Computed values

## amorphous In-Zn-O (In:Zn = 5:1) containing one interstitial N₂ molecule, void-adjacent site where it sits as molecular N₂ in charge state 0, neither N bonded to a metal, E_F at the CBM, relative to N₂ gas
hybrid DFT (HSE06) results
remark: a learned potential made the glass; not checked against measurements; without dispersion; one site in one model
charged-state formation energy (q = 0): 1.61 eV

## a-SiO₂ slab with 4.1 surface OH per nm², reaction O-H* + Ru(EtCp)(dmpd) → O-Ru(EtCp)* + Hdmpd (Ru(EtCp)(dmpd) = (2,4-dimethylpentadienyl)(ethylcyclopentadienyl)ruthenium) at a full inhibitor layer of acetic acid (bound by AcOH + OH* → C2H3O2* + H2O; 3.4 per nm²), 10 Pa gas pressure, 1.45 nm² cell
transition-state theory on optB88-vdW//r2SCAN+rVV10 results
remark: not checked against measurements; from a constrained structure, not a true saddle; one patch of a glass that a learned potential made; the slab has a lower form; with estimated vibrations
log k_b (base 10, backward reaction, s⁻¹) at 250 °C: 11.2
log10 of the reactive uptake coefficient at 250 °C: -12.1